LDA run on LaFCl2 (#160), +1.5% axial strain in the [1-100] direction finished: computed smallest direct gap = 4.132 eV
vdW-DF2 run on CeOF (P4/nmm) finished: density of states within about 0.2 eV of the Fermi level = 1.530 states/eV per atom, spin polarisation near the Fermi level = 97.53 %, largest spin moment on one atom = 0.956 μB
OFR2 run on Zr5Te4 (#87), biaxially strained by -0.8% in the (001) plane finished: density of states within about 0.2 eV of the Fermi level = 0.603 states/eV per atom
r²SCAN+rVV10 run on CuAl2-type iron distannide, biaxially strained by -0.8% in the (001) plane finished: net magnetic moment = 0.63 μB/atom
r²SCAN+D3(BJ) run on C4H9NO2Se (#2), -1% axial strain in the [010] direction (remark: doubtful) finished: hole mass (harmonic mean over directions) = 2.667 m_e
r²SCAN+D3(BJ) run on C6H4F8N2O6 (#2), -1% axial strain in the [100] direction (remark: doubtful) finished: hole mass (harmonic mean over directions) = 5.775 m_e
MACE-MPA-0 (machine-learned potential) run on TiTe5 (Cmmm) finished: formation energy = -0.26 eV/atom
GGA-PBEsol run on Ru3LaB2 (#191) finished: computed band gap = 0.00 eV
HSE06+D3(BJ) run on AsSb (#11) (remark: doubtful: it includes the strain energy of another functional's geometry) finished: formation energy = 0.15 eV/atom
PBEsol+DMFT run on ZnNiFe2P (#123) (remark: not the ground state) finished: largest lasting moment of a d shell in the paramagnet = 1.522 μB, largest instantaneous moment of a d shell = 2.094 μB, mass enhancement of the quasiparticles = 4.107
HSE run on zinc selenide (ZnSe), initial structure: zinc blende finished: computed smallest direct gap = 2.471 eV; vs measured: band gap 2.7 eV (bulk)
GAM run on BaVF6 (R-3) (remark: doubtful) finished: volume = 14.7 Å³/atom
r²SCAN run on NiAlO3 (#161), fixed TiNiO3 cell finished: mean distance to the nearest neighbour = 1.959 Å, mean distance from the Al site to its 6 nearest neighbours = 1.989 Å
vdW-DF2 run on alpha-krypton difluoride, at 1 GPa finished: mean electron effective mass = 1.08 m_e
LDA run on NbInS3 (#11) finished: density of states within about 0.2 eV of the Fermi level = 0.224 states/eV per atom
GGA-PBEsol run on AgPd2La2 (#65), biaxially strained by -1% in the (001) plane finished: volume = 23.3 Å³/atom
r²SCAN run on Sn2Te3 (#166), (0001) in-plane biaxial strain of +3.6%, no out-of-plane cell relaxation finished: density of states within about 0.2 eV of the Fermi level = 0.546 states/eV per atom
rVV10 run on PuNTe (#129) finished: net magnetic moment = 1.17 μB/atom
r²SCAN+D3(BJ) run on HfZr2S2Se4 (P3m1) finished: volume = 24.4 Å³/atom
GGA-PBEsol run on ZnMnPd6 (P4/mmm) finished: volume = 14.2 Å³/atom
WC run on BaSBr (C2/m) finished: mean electron effective mass = 0.67 m_e
GFN1-xTB (tight binding) run on Ga4NP3 (#156), -1% axial strain in the [1-100] direction finished: volume = 20.2 Å³/atom
r²SCAN run on Zr2Pd2InP (I-42d), +0.75% biaxial strain in the (100) plane finished: lattice constant c = 12.60 Å, density = 7.494 g/cm³, mean distance to the nearest neighbour = 2.653 Å, shortest distance from Pd to its first shell of neighbours = 2.619 Å, longest distance from Pd to its first shell of neighbours = 2.767 Å, strain normal to the (100) plane = -0.816 %
r²SCAN run on VMgF6 (#148) finished: volume = 12.3 Å³/atom
PET-OMat-S (machine-learned potential) run on Al3Co5 (#156) finished: elastic constant C44 = 60.73 GPa, Poisson's ratio (Hill average) = 0.303, longitudinal speed of sound in a polycrystal = 5.990 km/s, transverse speed of sound in a polycrystal = 3.184 km/s, elastic Debye temperature = 460.1 K
LDA run on MnAu3Ga (P21/m), spins ferromagnetic finished: net magnetic moment = 0.80 μB/atom
r²SCAN run on Cd2Sn2PbTe5 (#107), fixed PbSn2Zn2Te5 cell finished: mean distance to the nearest neighbour = 2.959 Å, mean distance from the Cd site to its 6 nearest neighbours = 3.060 Å
GGA-PBEsol run on WNbCr2N4 (#156) finished: volume = 10.9 Å³/atom
OFR2 run on Ti2PtCuAl2 (P-6m2), -1.6% uniaxial strain along [1-100] finished: density of states within about 0.2 eV of the Fermi level = 0.875 states/eV per atom
PET-OMAD-S (machine-learned potential) run on AlB5N3P3 (#8) (remark: without LO-TO splitting) finished: highest zone-center phonon frequency = 1029 cm-1
N12 run on GdSb2O4Cl (P4/mmm) (remark: without LO-TO splitting) finished: highest zone-center phonon frequency = 544 cm-1
G0W0+BSE run on Bi2CN2O2 (#164) finished: reflectance at 589 nm = 23.11 %, refractive index at 589 nm = 2.852